r2SCAN predicts that Fe4Co4Rh (P4/mbm) has a largest atomic moment of 3.16 μB, a magnetisation of 2.25 T, a size of the spin polarisation at Fermi level of 56 % and a lead of parallel spins over the best other order of 62 meV per magnetic atom.